DFT results

compound & space group & functional & result \\
\hline
GdAlH$_{6}$ & R$\bar{3}$m, rhombohedral & PBEsol+U+SOC & electron effective mass m* 0.26 m_0 \\
Sr$_{2}$OsZnO$_{6}$ & C2/m, monoclinic & r²SCAN & net magnetization 0.20 μB per atom \\